Calculated properties

crystal, case, theory, remark, result
gas-phase dissociative ionization e⁻ + SnMeF2 → SnF2 + CH3⁺ + 2 e⁻, -, r²SCAN-D4//ωB97X-D3(BJ), not checked against measurements, thermochemical onset at 0 K 10.90 eV
"ZnEt2 adsorbed on hydroxylated bixbyite Y2O3(111), with 3.1 bridging OH per nm²", "coverage 0.52 per nm², intact", r²SCAN+rVV10, not checked against measurements, binding energy to the surface (negative if bound) -1.46 eV